Calculated properties

According to SevenNet-l3i5 (machine-learned potential), LaPtSbO6 (P312) (remark: without LO-TO splitting) has a highest zone-center phonon frequency of 642 cm⁻¹.

According to HSE06, orthorhombic TiNiPtCu (Pmmm, no. 47) (under 6 GPa pressure) has a density of states within about 0.2 eV of the Fermi level of 0.535 states/eV per atom and a mean Fermi velocity of 3.814 10⁵ m/s.